Calculated properties

## first transition state in the aqueous cleavage of the Si-O bond of Si(OH)3-OB(OH)2 (a cluster model of borosilicate glass) by OH⁻, 3 further explicit waters, etchant at 1 mol/L, associative path; at this point: Si-O forms and H transfer
ωB97M-V/SMD//B3LYP-D4 results
Si-O Wiberg bond order (bond to the leaving group): 0.64
intrinsic atomic orbital charge on the central Si: 1.88 e
intrinsic atomic orbital charge on the leaving O: -0.88 e
Si-O Wiberg bond order (forming bond): 0.36

## first intermediate in the aqueous cleavage of the Si-O bond of Si(C3H7)(OH)2-OSiH3 (a cluster model of a low-k film or a silane's monolayer) by HF, 3 further explicit waters, etchant at 1 mol/L, associative path; at this point: adduct
ωB97M-V/SMD//B3LYP-D4 results
Si-O Wiberg bond order (bond to the leaving group): 0.46
intrinsic atomic orbital charge on the central Si: 1.80 e
intrinsic atomic orbital charge on the leaving O: -0.98 e
Si-F Wiberg bond order (new bond): 0.46

## first transition state in the aqueous cleavage of the Si-O bond of Si(OH)3-OGe(OH)3 (a cluster model of SiGe's oxide) by HF, 3 further explicit waters, etchant at 1 mol/L, associative path; at this point: Si-F forms and H transfer
ωB97M-V/SMD//B3LYP-D4 results
Si-O Wiberg bond order (bond to the leaving group): 0.69
intrinsic atomic orbital charge on the central Si: 1.91 e
intrinsic atomic orbital charge on the leaving O: -0.97 e
Si-F Wiberg bond order (forming bond): 0.22

## third transition state in the aqueous cleavage of the Si-O bond of Si(OSiH3)F2-OSiH3 (a cluster model of SiO2) by water (helped by F⁻), 3 further explicit waters, etchant at 1 mol/L, associative path; at this point: Si-O breaks and H transfer
ωB97M-V/SMD//B3LYP-D4 results
Si-O Wiberg bond order (bond to the leaving group): 0.20
intrinsic atomic orbital charge on the central Si: 2.00 e
intrinsic atomic orbital charge on the leaving O: -0.89 e